Calculated properties

- ferroelectric lithium niobate [R3c], indium-for-niobium substitution: r2SCAN nearest-neighbour In–O distance, charge state -1 2.07 Å, In displacement from the ideal lattice site, charge state -1 0.11 Å, nearest-neighbour In–O distance, charge state -2 2.07 Å, In displacement from the ideal lattice site, charge state -2 0.05 Å